DFT results

BEEF-vdW run on CSi2Ge (Pmn21) finished: formation energy = 0.26 eV/atom
optPBE-vdW run on manganese aluminum silicide (MnAlSi) (No. 107) finished: elastic constant C33 = 264.7 GPa, elastic constant C44 = 173.7 GPa, Poisson's ratio (Hill average) = 0.186, longitudinal speed of sound in a polycrystal = 8.242 km/s, transverse speed of sound in a polycrystal = 5.116 km/s, elastic Debye temperature = 727.0 K
HSE06 run on YSc2S3 (P-3m1), (11-20) surface, 3.7 Å film finished: calculated band gap = 0.00 eV
AM05 run on Ti-Co-Ga compound Ti₃Co₂Ga₃ (No. 157), neutral gallium vacancy defect, pure-element reservoirs, 24-atom supercell (remark: doubtful: it includes the strain energy of another functional's geometry) finished: formation energy = 2.84 eV
r2SCAN run on AgInBi (Immm), (100) surface, 4.2 Å film finished: surface energy = 0.49 J/m2
HSE06 run on yttrium scandium indium nitride (YSc₄InN₆) (No. 164) finished: calculated widest gap near the Fermi level = 1.334 eV, calculated gap between filled and empty levels = 1.334 eV
r2SCAN+rVV10 run on lithium calcium antimonide (Li₄CaSb₂) (No. 166), (112̄0) facet, film thickness 9.3 Å (remark: doubtful: it includes the strain energy of another functional's geometry) finished: surface energy = 0.69 J/m2
r2SCAN run on Sn3S4Se2, sheet finished: lattice constant a = 3.729 Å, lattice constant b = 19.34 Å, height between the outermost atoms = 3.207 Å